Calculated properties

Ru$_2$Ga$_{13}$ in P-1 was studied in DFT-r2SCAN, where its plasma energy equals 3.42 eV, its root mean square (RMS) electron velocity on the Fermi surface equals 5.52 ×10⁵ m/s, its ρ·λ equals 26.0 ×10⁻¹⁶ Ω m², its minimum unscreened plasma frequency equals 1.88 eV, its highest plasma frequency ω$_p$ in any direction equals 4.44 eV and its best-axis ρλ equals 17.1 ×10⁻¹⁶ Ω m².

Within DFT-r2SCAN, Sr$_2$Ni$_2$Zn$_{15}$ in R-3m is found to have a plasma energy of 3.87 eV, a root mean square (RMS) electron velocity on the Fermi surface of 5.52 ×10⁵ m/s, a ρ·λ of 19.4 ×10⁻¹⁶ Ω m², a minimum unscreened plasma frequency of 3.47 eV, a highest plasma frequency ω$_p$ in any direction of 4.57 eV and a best-axis ρλ of 14.7 ×10⁻¹⁶ Ω m².

Within DFT-r2SCAN, Mn$_3$B$_4$ in Immm is found to have a plasma energy of 3.81 eV, a root mean square (RMS) electron velocity on the Fermi surface of 4.19 ×10⁵ m/s, a ρ·λ of 15.1 ×10⁻¹⁶ Ω m², a minimum unscreened plasma frequency of 2.99 eV, a highest plasma frequency ω$_p$ in any direction of 4.26 eV and a best-axis ρλ of 12.3 ×10⁻¹⁶ Ω m².

Within DFT-r2SCAN, Mg$_8$Pt$_4$B in Fd-3m is found to have a plasma energy of 3.13 eV, a root mean square (RMS) electron velocity on the Fermi surface of 5.57 ×10⁵ m/s and a ρ·λ of 29.2 ×10⁻¹⁶ Ω m².

Within DFT-r2SCAN, TaV$_2$Mo$_3$ in P4/mmm is found to have a plasma energy of 7.29 eV, a root mean square (RMS) electron velocity on the Fermi surface of 7.03 ×10⁵ m/s, a ρ·λ of 6.95 ×10⁻¹⁶ Ω m², a minimum unscreened plasma frequency of 6.58 eV, a highest plasma frequency ω$_p$ in any direction of 7.62 eV and a best-axis ρλ of 6.42 ×10⁻¹⁶ Ω m².

Within DFT-r2SCAN, Pd$_4$BiSe in Imma is found to have a plasma energy of 3.63 eV, a root mean square (RMS) electron velocity on the Fermi surface of 4.86 ×10⁵ m/s, a ρ·λ of 19.3 ×10⁻¹⁶ Ω m², a minimum unscreened plasma frequency of 2.91 eV, a highest plasma frequency ω$_p$ in any direction of 4.08 eV and a best-axis ρλ of 16.1 ×10⁻¹⁶ Ω m².

Within DFT-r2SCAN, SrAgZn$_2$ in R3m is found to have a plasma energy of 6.08 eV, a root mean square (RMS) electron velocity on the Fermi surface of 8.28 ×10⁵ m/s, a ρ·λ of 12.1 ×10⁻¹⁶ Ω m², a minimum unscreened plasma frequency of 3.44 eV, a highest plasma frequency ω$_p$ in any direction of 7.04 eV and a best-axis ρλ of 9.38 ×10⁻¹⁶ Ω m².

Within DFT-r2SCAN, PdPtAu in C2/m is found to have a plasma energy of 4.77 eV, a root mean square (RMS) electron velocity on the Fermi surface of 3.97 ×10⁵ m/s, a ρ·λ of 10.6 ×10⁻¹⁶ Ω m², a minimum unscreened plasma frequency of 3.84 eV, a highest plasma frequency ω$_p$ in any direction of 5.33 eV and a best-axis ρλ of 8.39 ×10⁻¹⁶ Ω m².

Ba$_2$CuO$_2$Se in P4/mmm was studied in DFT-r2SCAN, where its plasma energy equals 0.71 eV, its root mean square (RMS) electron velocity on the Fermi surface equals 1.68 ×10⁵ m/s, its ρ·λ equals 183 ×10⁻¹⁶ Ω m², its minimum unscreened plasma frequency equals 0.36 eV, its highest plasma frequency ω$_p$ in any direction equals 0.83 eV and its best-axis ρλ equals 141 ×10⁻¹⁶ Ω m².

Within DFT-r2SCAN, HfZrTiNi2Pd2As4 in Pm is found to have a plasma energy of 0.80 eV, a root mean square (RMS) electron velocity on the Fermi surface of 2.01 ×10⁵ m/s, a ρ·λ of 166 ×10⁻¹⁶ Ω m², a minimum unscreened plasma frequency of 0.55 eV, a highest plasma frequency ω$_p$ in any direction of 1.02 eV and a best-axis ρλ of 103 ×10⁻¹⁶ Ω m².

Within DFT-r2SCAN, LaRuPF in P4/nmm is found to have a plasma energy of 2.54 eV, a root mean square (RMS) electron velocity on the Fermi surface of 2.83 ×10⁵ m/s, a ρ·λ of 24.3 ×10⁻¹⁶ Ω m², a minimum unscreened plasma frequency of 1.14 eV, a highest plasma frequency ω$_p$ in any direction of 3.00 eV and a best-axis ρλ of 18.2 ×10⁻¹⁶ Ω m².

Within DFT-r2SCAN, CrRh6Zn5 in Cmmm is found to have a plasma energy of 4.57 eV, a root mean square (RMS) electron velocity on the Fermi surface of 4.78 ×10⁵ m/s, a ρ·λ of 12.3 ×10⁻¹⁶ Ω m², a minimum unscreened plasma frequency of 4.13 eV, a highest plasma frequency ω$_p$ in any direction of 5.19 eV and a best-axis ρλ of 9.91 ×10⁻¹⁶ Ω m².

Within DFT-r2SCAN, TaVSi in P4/nmm is found to have a plasma energy of 4.18 eV, a root mean square (RMS) electron velocity on the Fermi surface of 4.48 ×10⁵ m/s, a ρ·λ of 13.3 ×10⁻¹⁶ Ω m², a minimum unscreened plasma frequency of 4.05 eV, a highest plasma frequency ω$_p$ in any direction of 4.44 eV and a best-axis ρλ of 12.0 ×10⁻¹⁶ Ω m².

Within DFT-r2SCAN, Pd$_8$PtAl$_2$ in C2/m is found to have a plasma energy of 3.89 eV, a root mean square (RMS) electron velocity on the Fermi surface of 3.74 ×10⁵ m/s, a ρ·λ of 14.0 ×10⁻¹⁶ Ω m², a minimum unscreened plasma frequency of 3.29 eV, a highest plasma frequency ω$_p$ in any direction of 4.22 eV and a best-axis ρλ of 11.5 ×10⁻¹⁶ Ω m².

TaNi2Cu in Pmmn was studied in DFT-r2SCAN, where its plasma energy equals 3.89 eV, its root mean square (RMS) electron velocity on the Fermi surface equals 3.66 ×10⁵ m/s, its ρ·λ equals 13.0 ×10⁻¹⁶ Ω m², its minimum unscreened plasma frequency equals 3.41 eV, its highest plasma frequency ω$_p$ in any direction equals 4.41 eV and its best-axis ρλ equals 10.3 ×10⁻¹⁶ Ω m².

LaMgZn$_5$ in Pnma was studied in DFT-r2SCAN, where its plasma energy equals 3.05 eV, its root mean square (RMS) electron velocity on the Fermi surface equals 3.88 ×10⁵ m/s, its ρ·λ equals 22.1 ×10⁻¹⁶ Ω m², its minimum unscreened plasma frequency equals 2.73 eV, its highest plasma frequency ω$_p$ in any direction equals 3.45 eV and its best-axis ρλ equals 17.8 ×10⁻¹⁶ Ω m².

Within DFT-r2SCAN, ZrNi$_6$Si$_4$ in P-6m2 is found to have a plasma energy of 3.04 eV, a root mean square (RMS) electron velocity on the Fermi surface of 2.29 ×10⁵ m/s, a ρ·λ of 15.2 ×10⁻¹⁶ Ω m², a minimum unscreened plasma frequency of 2.72 eV, a highest plasma frequency ω$_p$ in any direction of 3.60 eV and a best-axis ρλ of 10.6 ×10⁻¹⁶ Ω m².

Ba$_6$RhAg$_2$Au in P2$_1$/c was studied in DFT-r2SCAN, where its plasma energy equals 1.53 eV, its root mean square (RMS) electron velocity on the Fermi surface equals 2.40 ×10⁵ m/s, its ρ·λ equals 54.3 ×10⁻¹⁶ Ω m², its minimum unscreened plasma frequency equals 1.39 eV, its highest plasma frequency ω$_p$ in any direction equals 1.70 eV and its best-axis ρλ equals 44.7 ×10⁻¹⁶ Ω m².

TaPt2Cu2 in C2/m was studied in DFT-r2SCAN, where its plasma energy equals 4.00 eV, its root mean square (RMS) electron velocity on the Fermi surface equals 6.02 ×10⁵ m/s, its ρ·λ equals 19.9 ×10⁻¹⁶ Ω m², its minimum unscreened plasma frequency equals 2.38 eV, its highest plasma frequency ω$_p$ in any direction equals 4.67 eV and its best-axis ρλ equals 15.1 ×10⁻¹⁶ Ω m².

Within DFT-r2SCAN, Sc$_4$FeGa$_{12}$ in Im-3m is found to have a plasma energy of 3.95 eV, a root mean square (RMS) electron velocity on the Fermi surface of 5.63 ×10⁵ m/s, a ρ·λ of 19.3 ×10⁻¹⁶ Ω m² and a transport spin polarization of -19 %.

Y$_2$IrAl$_8$ in P4/mmm was studied in DFT-r2SCAN, where its plasma energy equals 4.63 eV, its root mean square (RMS) electron velocity on the Fermi surface equals 7.68 ×10⁵ m/s, its ρ·λ equals 18.6 ×10⁻¹⁶ Ω m², its minimum unscreened plasma frequency equals 3.23 eV, its highest plasma frequency ω$_p$ in any direction equals 5.19 eV and its best-axis ρλ equals 15.3 ×10⁻¹⁶ Ω m².

Within DFT-r2SCAN, Sc$_6$Pt$_5$Sn in P2/m is found to have a plasma energy of 4.14 eV, a root mean square (RMS) electron velocity on the Fermi surface of 4.72 ×10⁵ m/s, a ρ·λ of 14.8 ×10⁻¹⁶ Ω m², a minimum unscreened plasma frequency of 3.51 eV, a highest plasma frequency ω$_p$ in any direction of 5.07 eV and a best-axis ρλ of 10.3 ×10⁻¹⁶ Ω m².

Within DFT-r2SCAN, Mg$_6$In$_2$Sn in P4$_2$/mnm is found to have a plasma energy of 6.15 eV, a root mean square (RMS) electron velocity on the Fermi surface of 9.03 ×10⁵ m/s, a ρ·λ of 12.5 ×10⁻¹⁶ Ω m², a minimum unscreened plasma frequency of 6.05 eV, a highest plasma frequency ω$_p$ in any direction of 6.33 eV and a best-axis ρλ of 11.7 ×10⁻¹⁶ Ω m².

Y$_3$Bi$_2$Sb in P-3m1 was studied in r²SCAN+rVV10, where its plasma energy equals 2.25 eV, its root mean square (RMS) electron velocity on the Fermi surface equals 7.18 ×10⁵ m/s, its ρ·λ equals 71.6 ×10⁻¹⁶ Ω m², its minimum unscreened plasma frequency equals 2.22 eV, its highest plasma frequency ω$_p$ in any direction equals 2.26 eV and its best-axis ρλ equals 70.6 ×10⁻¹⁶ Ω m².

SrZnIn$_4$ in Cmcm was studied in DFT-r2SCAN, where its plasma energy equals 4.97 eV, its root mean square (RMS) electron velocity on the Fermi surface equals 8.18 ×10⁵ m/s, its ρ·λ equals 17.5 ×10⁻¹⁶ Ω m², its minimum unscreened plasma frequency equals 4.49 eV, its highest plasma frequency ω$_p$ in any direction equals 5.42 eV and its best-axis ρλ equals 15.5 ×10⁻¹⁶ Ω m².

HfPTe in Immm was studied in DFT-r2SCAN, where its plasma energy equals 1.06 eV, its root mean square (RMS) electron velocity on the Fermi surface equals 3.89 ×10⁵ m/s, its ρ·λ equals 177 ×10⁻¹⁶ Ω m², its minimum unscreened plasma frequency equals 0.94 eV, its highest plasma frequency ω$_p$ in any direction equals 1.21 eV and its best-axis ρλ equals 151 ×10⁻¹⁶ Ω m².

Na$_3$Sc$_2$PaS$_6$ in C2/m was studied in DFT-r2SCAN, where its plasma energy equals 1.18 eV, its root mean square (RMS) electron velocity on the Fermi surface equals 1.61 ×10⁵ m/s, its ρ·λ equals 63.6 ×10⁻¹⁶ Ω m², its minimum unscreened plasma frequency equals 0.32 eV, its highest plasma frequency ω$_p$ in any direction equals 1.44 eV and its best-axis ρλ equals 43.3 ×10⁻¹⁶ Ω m².

ordered Ta$_{2.2}$Nb$_{0.8}$B$_4$ in Immm was studied in DFT-r2SCAN, where its plasma energy equals 5.79 eV, its root mean square (RMS) electron velocity on the Fermi surface equals 7.30 ×10⁵ m/s, its ρ·λ equals 11.2 ×10⁻¹⁶ Ω m², its minimum unscreened plasma frequency equals 5.33 eV, its highest plasma frequency ω$_p$ in any direction equals 6.35 eV and its best-axis ρλ equals 9.01 ×10⁻¹⁶ Ω m².

Within DFT-r2SCAN, Ni$_2$PdTe$_4$ in Fd-3m is found to have a plasma energy of 3.63 eV, a root mean square (RMS) electron velocity on the Fermi surface of 4.73 ×10⁵ m/s, a ρ·λ of 19.8 ×10⁻¹⁶ Ω m² and a transport spin polarization of 13 %.

Sr$_2$PdRhO$_6$ in C2/m was studied in DFT-r2SCAN, where its plasma energy equals 0.96 eV, its root mean square (RMS) electron velocity on the Fermi surface equals 1.57 ×10⁵ m/s, its ρ·λ equals 110 ×10⁻¹⁶ Ω m², its minimum unscreened plasma frequency equals 0.31 eV, its highest plasma frequency ω$_p$ in any direction equals 1.28 eV and its best-axis ρλ equals 73.0 ×10⁻¹⁶ Ω m².

Within DFT-r2SCAN, Y$_8$As$_4$PSe$_3$ in R-3m is found to have a plasma energy of 4.52 eV, a root mean square (RMS) electron velocity on the Fermi surface of 8.44 ×10⁵ m/s, a ρ·λ of 20.6 ×10⁻¹⁶ Ω m², a minimum unscreened plasma frequency of 4.47 eV, a highest plasma frequency ω$_p$ in any direction of 4.54 eV and a best-axis ρλ of 20.5 ×10⁻¹⁶ Ω m².

Within DFT-r2SCAN, MgGaN in P4/nmm is found to have a plasma energy of 6.18 eV, a root mean square (RMS) electron velocity on the Fermi surface of 14.6 ×10⁵ m/s, a ρ·λ of 18.9 ×10⁻¹⁶ Ω m², a minimum unscreened plasma frequency of 0.81 eV, a highest plasma frequency ω$_p$ in any direction of 7.55 eV and a best-axis ρλ of 12.7 ×10⁻¹⁶ Ω m².